Calculations on AuZn2Pd (space group P4/mmm) with DFT-HSE06 (remark: doubtful: it includes the strain energy of another functional's geometry) yield a formation energy from the elements of -0.47 eV atom⁻¹.
With DFT-r2SCAN, we obtain for monoclinic C₃Ge₂Sn₃ (space group Pm, #6) (ε_[100] = +0.75%, uniaxial) an electronic density of states near the Fermi level (within about 0.2 eV) of 0.045 states/eV per atom, an elastic strain energy of 0.413 meV atom⁻¹ and a uniaxial tensile stress (negative in compression) of 1.022 GPa.
With WC, we obtain for monoclinic Al₂Au₅ (space group C2/c, #15) (at the lattice parameters of Cd₅Al₂) an electronic density of states near the Fermi level (within about 0.4 eV) of 0.339 states/eV per atom.
With DFT (LDA), we obtain for cubic Cr₅MgS₈ (space group F4̄3m, #216) an electronic density of states near the Fermi level (within about 0.4 eV) of 0.451 states/eV per atom, an electron spin polarization in an energy window around EF of 44.69 % and a highest spin moment of any atom of 3.334 Bohr magnetons.